Computed values

- cesium tetrafluoroantimonate(III) (CsSbF4) (C2), (100) slab, 15.1 Å slab: r²SCAN+D3(BJ)-ATM surface energy 0.17 J/m2
- ordered CdS0.75Te0.25 (R3m), (11-20) slab, 6.3 Å slab: HISS+SOC electron affinity 3.63 eV